| Compound | Case | Theory | Remark | ⁷¹Ga QCC (C_Q) [MHz] | Electric-field-gradient (EFG) asymmetry η |
|---|---|---|---|---|---|
| amorphous indium gallium zinc oxide with an atomic ratio of In:Ga:Zn = 1:1:2 | Ga atom (bonded to 4 O; 2.53 Å from the defect) at interstitial H (charge -1; as H on metal; nearest metals Zn at 1.7 Å, Zn at 1.7 Å, Ga at 2.5 Å, Zn at 3.0 Å and Ga at 3.2 Å) | r²SCAN | such values missed their lab check; a learned potential made the glass; usually not the lowest form at this charge | -25.3 | 0.62 |